First-principles data

Heusler FeCo2Ge (Fm-3m) | HSE | elastic stiffness coefficient c44 137.0 GPa | largest on-site spin moment 3.309 Bohr magnetons | ν (Hill average) 0.273 | polycrystalline longitudinal sound velocity 6.213 km s⁻¹ | polycrystalline shear wave velocity 3.473 km s⁻¹ | Θ_D (elastic) 507.2 K
MoSi2-type Cr₂Al | PET-OMat-S (machine-learned potential) | elastic stiffness coefficient c44 95.59 GPa | ν (Hill average) 0.142 | polycrystalline longitudinal sound velocity 6.514 km s⁻¹ | polycrystalline shear wave velocity 4.206 km s⁻¹ | Θ_D (elastic) 586.6 K
tetragonal HfZrNi₂Ge₄ (P4mm) | MACE-MPA-0 (machine-learned potential) | elastic stiffness coefficient c44 91.01 GPa | ν (Hill average) 0.254 | polycrystalline longitudinal sound velocity 4.981 km s⁻¹ | polycrystalline shear wave velocity 2.861 km s⁻¹ | Θ_D (elastic) 373.7 K
2H-GaAs | LDA | elastic stiffness coefficient c44 35.30 GPa | ν (Hill average) 0.259 | hardness (Vickers, empirical estimate) 6.606 GPa | polycrystalline longitudinal sound velocity 4.996 km s⁻¹ | polycrystalline shear wave velocity 2.851 km s⁻¹ | Θ_D (elastic) 335.1 K [lab value: GaAs (F-43m): Knoop hardness 750 kgf/mm², or 7.35 GPa (300 K), longitudinal speed of sound 5.09 km/s (298 K), transverse speed of sound 3.35 km/s (single crystal, 300 K, piezoelectrically active shear mode); GaAs (cubic, F-43m): Debye temperature 344 K; GaAs (sphalerite, F-43m): Poisson's ratio 0.29]
trigonal CsRbZn₂SbP (P3̄m1), 2 + 2 superlattice | PET-OMat-S (machine-learned potential) | elastic stiffness coefficient c44 10.65 GPa | ν (Hill average) 0.230 | polycrystalline longitudinal sound velocity 3.414 km s⁻¹ | polycrystalline shear wave velocity 2.022 km s⁻¹ | Θ_D (elastic) 209.2 K
trigonal TaNbCr₂C₂ (P3m1) | PET-OMat-S (machine-learned potential) | elastic stiffness coefficient c44 67.37 GPa | max. Γ phonon freq. (computed cell) 636.6 1/cm | ν (Hill average) 0.309 | polycrystalline longitudinal sound velocity 6.212 km s⁻¹ | polycrystalline shear wave velocity 3.266 km s⁻¹ | Θ_D (elastic) 475.0 K
hexagonal Nb₂SiB (P6₃/mmc) | MACE-MPA-0 (machine-learned potential) | elastic stiffness coefficient c44 127.2 GPa | max. Γ phonon freq. (computed cell) 447.4 1/cm | ν (Hill average) 0.277 | polycrystalline longitudinal sound velocity 6.043 km s⁻¹ | polycrystalline shear wave velocity 3.357 km s⁻¹ | Θ_D (elastic) 456.9 K
tetragonal FePdNi₂ (P4/mmm) | EAM (force field) | elastic stiffness coefficient c44 82.06 GPa | ν (Hill average) 0.340 | polycrystalline longitudinal sound velocity 4.774 km s⁻¹ | polycrystalline shear wave velocity 2.349 km s⁻¹ | Θ_D (elastic) 340.6 K